Q: What does SevenNet-l3i5 (machine-learned potential) give for MgIn2GeO6 (space group R3)?
A: The lowest ω_opt(Γ) (< 0 if imaginary) is 134.4 cm⁻¹.

Q: What does DFT-r2SCAN give for ordered Sc0.5In0.5N (space group R-3m) (uniaxial strain ε = -4.5% along [0001])?
A: The lowest ω_opt(Γ) (< 0 if imaginary) is 156.5 cm⁻¹.

Task: estimate the DFT (LDA) result for AlInN3Sc (space group P3m1).
Answer: CBM effective mass 0.50 mₑ

Q: What does DFT-r2SCAN give for Cu2GaO4Sc (space group P-3m1)?
A: The bulk modulus is 159 GPa.

Task: estimate the DFT-PBEsol result for Na2O (space group Pn-3m) (on the lattice of Ag2O).
Answer: lowest ω_opt(Γ) (< 0 if imaginary) -150.6 cm⁻¹

Task: estimate the vdW-DF2 result for Mo3ReS4Se4 (space group P3m1) (under biaxial strain of -2.25% in the (0001) plane).
Answer: DOS within ~0.4 eV of E_F 0.251 states/eV per atom, spin polarization near E_F 7.41 % and highest spin moment of any atom 0.183 μ_B

Task: estimate the PET-MAD-S 1.6 (machine-learned potential) result for ordered GaP0.6As0.4 (space group R3m) (under biaxial strain of -0.75% in the (0001) plane).
Answer: cell volume per atom 21 Å³/atom

Q: What does Stillinger-Weber (force field) give for a 2D form of MoTe2 (under an in-plane biaxial strain of -1%) (remark: without LO-TO splitting)?
A: The highest Γ-point phonon frequency is 330 cm⁻¹.